Simulation summary

[transition-state theory on optB88-vdW//r²SCAN+rVV10] aminated monoclinic HfO2(001) with 3.8 × 10¹⁴ cm⁻² bridging NH2 and 3.8 × 10¹⁴ cm⁻² bridging OH, reaction N-H* + MoCl5 → N-MoCl4* + HCl, supercell area 1.06 nm², p_gas = 10 Pa (remark: r2SCAN+rVV10 missed its lab check on sticking probabilities; other bonds change too; the adsorbed molecule has a nearly broken bond; the slab has a lower form; with estimated vibrations): common logarithm of the net per-site reaction rate in s⁻¹ at 150 °C, competition from other reactions ignored = 2.2, common logarithm of the net per-site reaction rate in s⁻¹ at 250 °C, competition from other reactions ignored = 3.9, common logarithm of the net per-site reaction rate in s⁻¹ at 350 °C, competition from other reactions ignored = 4.0, common logarithm of the net per-site reaction rate in s⁻¹ at 450 °C, competition from other reactions ignored = 3.7
[transition-state theory on optB88-vdW//r²SCAN+rVV10] methylated amorphous SiO2 (a model of SiOCH), with 2.8 Si-CH3 and 1.4 OH per nm², reaction Ru(acac)2(CO)2 → Ru(acac)2(CO)* + CO (Ru(acac)2(CO)2 = bis(acetylacetonato)dicarbonylruthenium) at a full inhibitor layer of acetic acid (bound by AcOH + OH* → C2H3O2* + H2O; 0.7 per nm²), 1.45 nm² cell, gas at 10 Pa (remark: not checked against measurements; crowded by its periodic images; one patch of a glass that a learned potential made; the slab may have a lower form; with estimated vibrations): common logarithm of the net per-site reaction rate in s⁻¹ at 150 °C, competition from other reactions ignored = -14.5, common logarithm of the net per-site reaction rate in s⁻¹ at 250 °C, competition from other reactions ignored = -12.3, common logarithm of the net per-site reaction rate in s⁻¹ at 350 °C, competition from other reactions ignored = -10.8
[transition-state theory on optB88-vdW//r²SCAN+rVV10] bare (111) face of copper, reaction [C3H7O]* + HfCl4 → Cl* + [C3H7O]HfCl3 at a full inhibitor layer of isopropanol (bound by iPrOH → C3H7O* + ½ H2; 3.4 per nm²), supercell area 1.48 nm², p_gas = 10 Pa (remark: not checked against measurements; an upper limit; with estimated vibrations): common logarithm of the net per-site reaction rate in s⁻¹ at 150 °C, competition from other reactions ignored = 4.2, common logarithm of the net per-site reaction rate in s⁻¹ at 250 °C, competition from other reactions ignored = 4.1, common logarithm of the net per-site reaction rate in s⁻¹ at 350 °C, competition from other reactions ignored = 4.1